First-principles data

| crystal | space group | method | remark | electronic DOS in a window of about ±0.2 eV centered on the Fermi energy [states/eV per atom] | E − E(Pnma) [meV per atom] |
|---|---|---|---|---|---|
| ZrRuSi | P4/nmm, no. 129 | GAM | doubtful: it relaxed to a cell whose proportions differ from the given one's by over 8% | 0.948 | 161.7 |